* AlN (No. 186), ordered alloy with Sc substituting for 1 of 4 Al atoms, wurtzite-derived Al3ScN4 cell in P3m1, no net charge, (0001) planes fully occupied by scandium, shear loading along [-12-10] on (10-10), relaxed so that only the applied shear stress remains: DFT-r2SCAN energy increase ΔE relative to the unsheared crystal at 1.4% shear strain 0.7 meV atom⁻¹, energy increase ΔE relative to the unsheared crystal at 3.5% shear strain 4.7 meV atom⁻¹, energy increase ΔE relative to the unsheared crystal at 7% shear strain 18.3 meV atom⁻¹, energy increase ΔE relative to the unsheared crystal at 10.5% shear strain 39.8 meV atom⁻¹, energy increase ΔE relative to the unsheared crystal at 14% shear strain 67.7 meV atom⁻¹, energy increase ΔE relative to the unsheared crystal at 17.5% shear strain 100.0 meV atom⁻¹
* Si (Fd-3m), ordered alloy with B on 1 of 32 Si sites, neutral Si31B cell of symmetry I-43m, in tension along [111], other stresses relaxed: DFT-r2SCAN strain energy at 15% tensile strain 213.0 meV atom⁻¹, strain energy at 16.2% tensile strain 244.3 meV atom⁻¹, strain energy at 16.9% tensile strain 260.3 meV atom⁻¹